{"formula": "polar orthorhombic (Pca21) HfO2 with Gd on 6.25% of the cation sites and compensating vacancies on 1.56% of the O sites", "case": "stress-free, one quasi-random Hf30Gd2O63 cell, uniform polarization reversal with oxygen crossing the cation planes, through Pbcm", "xc": "PBEsol", "remark": "not checked against measurements", "ferroelectric switching energy barrier [meV per formula unit]": 160.5, "energy difference between the reversed and initial states at fixed dopant positions [meV per formula unit]": 3.4, "spontaneous polarisation along c, taken as half the switched charge [μC/cm2]": 66.9}
{"formula": "polar orthorhombic (Pca21) ZrO2 with Sc on 12.5% of the cation sites and F on 6.25% of the anion sites", "case": "stress-free, one quasi-random Zr28Sc4O60F4 cell, uniform polarization reversal with the polar and spacer layers swapping roles", "xc": "r2SCAN", "remark": "not checked against measurements", "ferroelectric switching energy barrier [meV per formula unit]": 74.0, "energy difference between the reversed and initial states at fixed dopant positions [meV per formula unit]": 56.4, "spontaneous polarisation along c, taken as half the switched charge [μC/cm2]": 47.7}